DFT results

Within DFT (r2SCAN), CaHf2TeO8 [Cmmm] is found to have a mean Bader basin volume (Ca) of 11.1 Å³, a mean Bader basin volume (Hf) of 10.3 Å³, a mean Bader basin volume (Te) of 8.4 Å³ and a mean Bader basin volume (O) of 13.9 Å³.

Within DFT (r2SCAN), LaNi2GaAs [P4/nmm] is found to have a mean Bader basin volume (La) of 20.4 Å³, a mean Bader basin volume (Ni) of 14.3 Å³, a mean Bader basin volume (Ga) of 16.3 Å³ and a mean Bader basin volume (As) of 19.6 Å³.

Pd8BiSe2 [P-1] was studied in DFT (r2SCAN), where its mean Bader basin volume (Pd) equals 16.6 Å³, its mean Bader basin volume (Bi) equals 20.5 Å³ and its mean Bader basin volume (Se) equals 16.5 Å³.

Ag2AlBS4 [I-4] was studied in DFT (r2SCAN), where its mean Bader basin volume (Ag) equals 20.4 Å³, its mean Bader basin volume (Al) equals 5.3 Å³, its mean Bader basin volume (B) equals 3.8 Å³ and its mean Bader basin volume (S) equals 24.8 Å³.

Within DFT (r2SCAN), CuTi4N2S [P-6m2] is found to have a mean Bader basin volume (Cu) of 19.9 Å³, a mean Bader basin volume (Ti) of 9.2 Å³, a mean Bader basin volume (N) of 11.6 Å³ and a mean Bader basin volume (S) of 17.9 Å³.

Y6BiO12 [R-3] was studied in DFT (r2SCAN), where its mean Bader basin volume (Y) equals 12.5 Å³, its mean Bader basin volume (Bi) equals 12.8 Å³ and its mean Bader basin volume (O) equals 14.7 Å³.

Within r2SCAN+rVV10, Mg3GeI8 [R-3m] is found to have a mean Bader basin volume (Mg) of 6.5 Å³, a mean Bader basin volume (Ge) of 18.8 Å³ and a mean Bader basin volume (I) of 47.2 Å³.

Sr3Mg2Sn4 [C2/m] was studied in DFT (r2SCAN), where its mean Bader basin volume (Sr) equals 21.9 Å³, its mean Bader basin volume (Mg) equals 8.7 Å³ and its mean Bader basin volume (Sn) equals 48.4 Å³.

Within r2SCAN+U, RaMn3(PO4)3 [Imma] is found to have a mean Bader basin volume (Ra) of 27.9 Å³, a mean Bader basin volume (Mn) of 9.5 Å³, a mean Bader basin volume (P) of 2.8 Å³ and a mean Bader basin volume (O) of 15.0 Å³.

Ni7SnSb2 [I4/mmm] was studied in DFT (r2SCAN), where its mean Bader basin volume (Ni) equals 12.7 Å³, its mean Bader basin volume (Sn) equals 14.8 Å³ and its mean Bader basin volume (Sb) equals 20.1 Å³.

Ba2Ir2In [C2/c] was studied in DFT (r2SCAN), where its mean Bader basin volume (Ba) equals 26.6 Å³, its mean Bader basin volume (Ir) equals 28.8 Å³ and its mean Bader basin volume (In) equals 25.1 Å³.

Ba2MgMo4O10(SeO3)4 [P1] was studied in r2SCAN+U, where its mean Bader basin volume (Ba) equals 25.8 Å³, its mean Bader basin volume (Mg) equals 5.1 Å³, its mean Bader basin volume (Mo) equals 9.7 Å³, its mean Bader basin volume (Se) equals 15.3 Å³ and its mean Bader basin volume (O) equals 15.5 Å³.

Within r2SCAN+U, FeF2 [Pbca] is found to have a mean Bader basin volume (Fe) of 9.7 Å³ and a mean Bader basin volume (F) of 12.1 Å³.

BaSrB12 [Fm-3m] was studied in DFT (r2SCAN), where its mean Bader basin volume (Ba) equals 21.5 Å³, its mean Bader basin volume (Sr) equals 17.0 Å³ and its mean Bader basin volume (B) equals 9.4 Å³.

Within r2SCAN+rVV10, KBa2NpS5 [Immm] is found to have a mean Bader basin volume (K) of 25.5 Å³, a mean Bader basin volume (Ba) of 28.3 Å³, a mean Bader basin volume (Np) of 17.6 Å³ and a mean Bader basin volume (S) of 35.7 Å³.

Within DFT (r2SCAN), La2MnIr2 [Immm] is found to have a mean Bader basin volume (La) of 21.6 Å³, a mean Bader basin volume (Mn) of 16.1 Å³ and a mean Bader basin volume (Ir) of 25.9 Å³.

Within r2SCAN+U, Mg4Mn9O13 [R3m] is found to have a mean Bader basin volume (Mg) of 4.6 Å³, a mean Bader basin volume (Mn) of 9.4 Å³ and a mean Bader basin volume (O) of 13.0 Å³.

Within DFT (r2SCAN), Mn3Rh12Ir [P4/mmm] is found to have a mean Bader basin volume (Mn) of 9.9 Å³, a mean Bader basin volume (Rh) of 14.6 Å³ and a mean Bader basin volume (Ir) of 15.1 Å³.

CoPdP [P4/nmm] was studied in DFT (r2SCAN), where its mean Bader basin volume (Co) equals 9.6 Å³, its mean Bader basin volume (Pd) equals 14.9 Å³ and its mean Bader basin volume (P) equals 12.7 Å³.

AgCuScF6 [C2/c] was studied in r2SCAN+U, where its mean Bader basin volume (Ag) equals 20.5 Å³, its mean Bader basin volume (Cu) equals 9.2 Å³, its mean Bader basin volume (Sc) equals 8.3 Å³ and its mean Bader basin volume (F) equals 15.1 Å³.

Rb3HgNp3S8 [C2/m] was studied in r2SCAN+rVV10, where its mean Bader basin volume (Rb) equals 28.4 Å³, its mean Bader basin volume (Hg) equals 23.1 Å³, its mean Bader basin volume (Np) equals 19.9 Å³ and its mean Bader basin volume (S) equals 32.3 Å³.

Within DFT (r2SCAN), Na6CoSe4 [P63mc] is found to have a mean Bader basin volume (Na) of 10.3 Å³, a mean Bader basin volume (Co) of 14.2 Å³ and a mean Bader basin volume (Se) of 46.1 Å³.

Within DFT (r2SCAN), K2IF7 [C2/c] is found to have a mean Bader basin volume (K) of 19.9 Å³, a mean Bader basin volume (I) of 11.3 Å³ and a mean Bader basin volume (F) of 15.2 Å³.

NiTaO4 [P2/c] was studied in r2SCAN+U, where its mean Bader basin volume (Ni) equals 7.6 Å³, its mean Bader basin volume (Ta) equals 9.1 Å³ and its mean Bader basin volume (O) equals 11.4 Å³.

Within DFT (r2SCAN), Mg4ZnSn [R-3m] is found to have a mean Bader basin volume (Mg) of 9.1 Å³, a mean Bader basin volume (Zn) of 50.2 Å³ and a mean Bader basin volume (Sn) of 57.6 Å³.

Sr8In3 [P-1] was studied in DFT (r2SCAN), where its mean Bader basin volume (Sr) equals 27.6 Å³ and its mean Bader basin volume (In) equals 76.3 Å³.

Fr2RbAmF6 [R-3m] was studied in DFT (r2SCAN), where its mean Bader basin volume (Fr) equals 43.5 Å³, its mean Bader basin volume (Rb) equals 24.9 Å³, its mean Bader basin volume (Am) equals 18.2 Å³ and its mean Bader basin volume (F) equals 18.6 Å³.

Sc2CO [C2/c] was studied in DFT (r2SCAN), where its mean Bader basin volume (Sc) equals 9.1 Å³, its mean Bader basin volume (C) equals 16.2 Å³ and its mean Bader basin volume (O) equals 13.2 Å³.

Within DFT (r2SCAN), La3IrZn [Fmmm] is found to have a mean Bader basin volume (La) of 25.4 Å³, a mean Bader basin volume (Ir) of 29.4 Å³ and a mean Bader basin volume (Zn) of 28.3 Å³.

Within r2SCAN+rVV10, K3Bi3TiS8 [R-3m] is found to have a mean Bader basin volume (K) of 21.3 Å³, a mean Bader basin volume (Bi) of 21.9 Å³, a mean Bader basin volume (Ti) of 9.3 Å³ and a mean Bader basin volume (S) of 31.3 Å³.

Ca2Pt3As [R-3m] was studied in DFT (r2SCAN), where its mean Bader basin volume (Ca) equals 12.8 Å³, its mean Bader basin volume (Pt) equals 22.5 Å³ and its mean Bader basin volume (As) equals 18.4 Å³.

PtAgZn2 [Fm-3m] was studied in DFT (r2SCAN), where its mean Bader basin volume (Pt) equals 20.6 Å³, its mean Bader basin volume (Ag) equals 15.9 Å³ and its mean Bader basin volume (Zn) equals 11.3 Å³.